Compound, Case, Functional, "Lowest unoccupied eigenvalue of the final-state slab (E_vac = 0, any gas-phase product removed) [eV]"
(101) face of α-cristobalite (SiO₂) bearing 4.9 single silanols (≡Si–OH) per square nanometre, "reaction O-W(NtBu)2(NMe2)* + H2O + H2O → O-W(NtBu)2(OH)* + HNMe2 + H2O (co-reactant's ligand exchange; following O-H* + W(NtBu)2(NMe2)2 → O-W(NtBu)2(NMe2)* + HNMe2; the grafted W is bonded to one O of the surface), in-plane supercell area of 1.63 nm²", HSE06-D3(BJ)//r2SCAN+rVV10, -1.54